- tetragonal Ho2FeGa8 (P4/mmm, No. 123): DFT (r2SCAN) principal component of the electric field gradient at the iron site 1.00 ×10²¹ V/m², electric field gradient asymmetry η at the iron nucleus 0.00
- orthorhombic Bi3NF6 (Pbcm, No. 57): DFT (r2SCAN) m*_DOS (electrons) 1.0 mₑ, Nc at room temperature 2.6e+19 per cm³, energy separation between the two lowest conduction bands 0.00 eV, hole effective mass mp* 1.1 mₑ, density of states effective mass of holes 5.5 mₑ, NV (300 K) 3.2e+20 per cm³